DFT results

Task: estimate the HSE06+D3(BJ) result for W3MoS3Se5 (P3m1) (at 1.5 GPa).
Answer: theoretical band gap 0.78 eV

Q: What does HSE06 give for LiCd2InSe2S2 (Fmm2, no. 42)?
A: The theoretical band gap is 2.29 eV.